ordered Cd0.4Zn0.6S0.6Se0.4 (space group R3m), (11-20) face, 7.9 Å slab by LDA -> electron affinity 4.21 eV
ordered Hg0.5Zn0.5Se (space group R3m), (11-20) face, 6.2 Å slab by HSE -> electron affinity 4.05 eV